First-principles data

Crystal	Symmetry	Method	Density [g/cm³]	Energy above competing phases [meV/atom]	Cohesive energy [eV/atom]
BaMo2O7 (barium dimolybdate)	P21/c	DFT-r2SCAN	5.11	17	5.79